DFT results

1. HfO2 [Pca21], N on O's site next to Sc on Hf's site, charge +3, spin 1/2, on the O site with 3 Hf at a mean 2.10 Å, about C1 symmetry, nucleus: Hf with 7 O at 2.08 to 2.30 Å, 3.05 Å from the atom with the most spin: HSE (remark: the electron may be partly the host's own; the isotropic part lacks core polarization) isotropic hyperfine coupling constant of ¹⁷⁷Hf 26.0 MHz, ¹⁷⁷Hf anisotropic hyperfine parameter b (A∥ = a + 2b) 3.26 MHz